| crystal | system | theory | remark | energy relative to the polar Pca21 phase [meV per formula unit] |
|---|---|---|---|---|
| antipolar orthorhombic (Pbca) Hf0.5Zr0.5O2 with uncompensated vacancies on 3.12% of the O sites | stress-free, one quasi-random Hf16Zr16O62 cell | r²SCAN | not checked against measurements | -15.4 |
| HfO2 in the tetragonal P42/nmc structure with La replacing 6.25% of the cations and F replacing 3.12% of the anions | zero external stress, random alloy modelled by one Hf30La2O62F2 SQS | r²SCAN | the same calculation in r2SCAN+rVV10 missed its lab check; the tetragonal cell has distorted in this method | 51.6 |